First-principles data

When the (11-20) face of 4H-SiC, initially bare, after uptake of 14.9 Cl per square nanometre (simulation cell with a 1.07 nm² cross-section parallel to the surface) is calculated with RPBE//r2SCAN+rVV10 (remark: a rebuilt layer, which a real surface needn't reach; r2SCAN+rVV10 missed its lab check on level shifts), the vacuum-level shift ΔE_vac from the unmodified surface, with the slab-interior potential as reference is 0.78 eV.
When a C atom (bonded to 2 H and C, and to 2 Co of the surface; one of 2 alike) of intact adsorbed C2H4 on bare Co(0001) (coverage 1.19 per nm²) is calculated with PBEsol ΔSCF on r2SCAN+rVV10 geometries, the C 1s binding energy (referenced to the Fermi level, calibrated to one measured line) is 284.24 eV.
We ran ωB97M-V/C-PCM//B3LYP-D4 on the aqueous cleavage of the Si-As bond of SiF3-AsH2 (a cluster model of arsenic-doped silicon) by water (pure water, 3 explicit water molecules added, via the associative pathway) (remark: this method missed its lab check; in ωB97M-V/SMD it lies below a neighboring minimum, so is no barrier from that side) and found that its Gibbs free energy change at 25 °C from the separated reactants to transition state 1 (Si-O bond-forming step) is 29.5 kJ/mol and its Gibbs free energy of the second transition state (H transfer) relative to the separated reactants at 25 °C is 20.6 kJ/mol.
We ran rev-vdW-DF2 on the band of the bend of CH bonded to two C and two Mo (mixed with the bend of CH bonded to two C and Mo; C-C stretch of CH bonded to two C and Mo; the 3rd highest in wavenumber of 5 such; one mode per cell) at the reacting site after the step C5H5* → C5H4* + H* (earlier: Cp is adsorbed alone) on bare Mo(110) (1.1 nm² cell) (remark: such values missed their lab check in r2SCAN+rVV10; the product may have lower forms) and found that its harmonic vibrational wavenumber ν̃ is 977 cm⁻¹.
We ran r²SCAN on an In atom (bonded to 6 O; 3.77 Å from the defect) at an O vacancy (charge +2; the missing O was bonded to 1 In and 2 Ga; nearest metals Ga at 1.7 Å, Ga at 2.0 Å, In at 2.5 Å, Ga at 3.0 Å and Ga at 3.0 Å) in amorphous indium gallium oxide with an atomic In:Ga ratio of 1:2 (remark: such values missed their lab check, which had only other elements; a learned potential made the glass) and found that its C_Q (e²qQ/h) of ¹¹⁵In is -165 MHz and its asymmetry parameter of the nuclear quadrupole interaction is 0.83.
When Zn2SnO4 (P4122):Hf_Zn 6.25%, 1.5×10²¹ cm⁻³ (charge-neutral periodic doping, site bonded to 6 oxygen atoms, cell fixed to the undoped r2SCAN lattice, dopant site symmetry 2, no spin-orbit interaction) is calculated with LAK on r2SCAN geometries (remark: not checked against measurements; another form is close in energy, and other methods may prefer it), the E_v(doped) − E_v(undoped) for the lowest sublevel of the split edge is -0.445 eV, the spectral weight carried by the lowest component of the split valence band maximum is 11 %, the doping shift ΔE_v of the second-lowest-energy component of the split VB edge is -0.103 eV, the spectral weight w of the second-lowest-lying state split from the VB edge is 46 %, the doping shift of the third-lowest level of the split valence-band edge is 0.052 eV and the spectral weight of the third-lowest component of the split valence band edge is 27 %.
We ran ωB97M-V//r2SCAN+rVV10 on the reaction OH* + NH3 → NH2* + H2O (surface group's replacement) on hydroxylated wurtzite ZnO(0001) (5.6 bridging OH nm⁻²) (cell cross-section 1.08 nm² parallel to the surface) (remark: not checked against measurements; the polar slab has an unscreened field; the product isn't quite the equation's) and found that its reaction energy with both reactants and products at infinite separation is 0.40 eV, its reaction energy to the adsorbed product state, referenced to the separated reactants, before desorption is -0.59 eV and its energy cost of desorbing the gaseous product from the surface is 0.99 eV.
When Nb in place of one Co atom 3.0 Å below the Co/Si-terminated CoSi(100) surface is calculated with RPBE on rescaled rev-vdW-DF2 geometries (remark: the same calculation in rev-vdW-DF2 missed its lab check on pure metals; the clean slab may be magnetic), the ΔE for host + Nb(s) → host with Nb replacing one Co + Co(s, ferromagnetic) is 1.87 eV.